* Fm-3m SrF2(111) on monolayer InSe: r2SCAN+rVV10 (remark: this method missed its lab check) optical dielectric constant of the film along the surface normal 2.18
* cubic Lu2O3(110)/cubic NiAl(110): r2SCAN+rVV10 (remark: this method missed its lab check) optical dielectric constant of the film along the surface normal 3.93
* orthorhombic CaZrO3(100)/cubic Rh(100): r2SCAN+rVV10 (remark: this method missed its lab check) optical dielectric constant of the film along the surface normal 4.32
* R-3c Al2O3(0001) on monolayer MoS2: r2SCAN+rVV10 (remark: this method missed its lab check) optical dielectric constant of the film along the surface normal 3.09
* cubic MgO(100)/tetragonal MoO2(001): r2SCAN+rVV10 (remark: this method missed its lab check) optical dielectric constant of the film along the surface normal 3.02
* cubic MgO(100)/hexagonal WC(10-10): r2SCAN+rVV10 (remark: this method missed its lab check) optical dielectric constant of the film along the surface normal 3.02
* cubic BaF2(111)/MoS2 monolayer: r2SCAN+rVV10 (remark: this method missed its lab check) optical dielectric constant of the film along the surface normal 2.30
* monoclinic Ta2O5(100)/cubic Pd(111): r2SCAN+rVV10 (remark: this method missed its lab check) optical dielectric constant of the film along the surface normal 5.13